Calculated properties

Calculations on the reaction N-SiH2I* + H → N-SiH2* + HI (ligand's removal by a hydrogen atom; following N-H* + SiH2I2 → N-SiH2I* + HI; the grafted Si is bonded to one NH of the surface) on β-Si3N4(0001) functionalized with 6.0 NH2 and 6.0 NH per square nanometer (simulation box cross-sectional area: 1.50 nm2) with r²SCAN+rVV10 (remark: the saddle may be that of another motion) yield a calculated HOMO–LUMO gap of the thin slab at the TS (including surface states) of 2.01 eV.
With HSE06-D3(BJ)//r²SCAN+rVV10, we obtain for the etch step (*O)SiF3 + HF(g) + H2O(g) → *OH + H2O(g) + SiF4(g) (HF breaking the last Si-O back bond, with H2O as the proton's relay; once the site has reacted with 2 HF) on amorphous SiO2 with 1.4 free OH per nm² (at the Si that starts bonded to F at 1.56, F at 1.57, F at 1.58 and O at 1.59 Å, whose 1.59 Å bond breaks, 1.45 nm² cell) (remark: one patch of a glass that a learned potential made; one site of one small amorphous model; the saddle covers only a later part of the step; the surface is metastable, as it has a lower form) a calculated HOMO–LUMO gap of the thin slab at the transition state, including surface states of 6.93 eV.